First-principles data

| crystal | space group | case | functional | remark | surface energy [J/m²] |
|---|---|---|---|---|---|
| cobalt gallium nitride (CoGa₄N₅) | P3m1, trigonal | (01-17) surface | DFT-r2SCAN | - | 2.0 |
| O₆Sc₁₀Se₉ | P-1, triclinic | (010) surface | r2SCAN+rVV10 | - | 0.8 |
| magnesium telluride (MgTe₂) | Pnnm, orthorhombic | (001) surface | DFT-r2SCAN | - | 0.3 |
| scandium gallium sulfide (Sc₅GaS₄) | I4/m, tetragonal | (001) surface | DFT-r2SCAN | - | 0.7 |
| ZnGa2SnP4 | I-4 | (112) surface | DFT-r2SCAN | may be polar | 1.0 |
| RhAsSe | P213 | (201) surface | r2SCAN+D4 | - | 1.6 |
| LuAlO3 | Pnma | (001) surface | DFT-r2SCAN | - | 1.9 |
| CCa₂N₂O₃Si | P-62m, hexagonal | (11-22) surface | DFT-r2SCAN | - | 0.8 |
| Ni₂RhIr₂ intermetallic | Cmcm, orthorhombic | (510) surface | DFT-r2SCAN | - | 2.3 |
| Nb12Ge3Sb | Fm-3 | (111) surface | DFT-r2SCAN | - | 1.9 |
| GeF2 | P212121 | (001) surface | r2SCAN+D4 | - | 0.2 |
| lanthanum gadolinium aluminum oxide (LaGdAl₂O₆) | R32, rhombohedral | (01-15) surface | DFT-r2SCAN | - | 1.6 |
| Ta2GaC MAX phase | P63/mmc | (0001) surface | DFT-r2SCAN | - | 2.5 |
| Pt2TiO6 | P321 | (10-11) surface | r2SCAN+U | may be polar | 1.7 |
| MgAg₆Cd intermetallic | Fm-3m, cubic | (110) surface | DFT-r2SCAN | - | 1.0 |
| CHf₃N | R-3, rhombohedral | (10-14) surface | DFT-r2SCAN | - | 2.3 |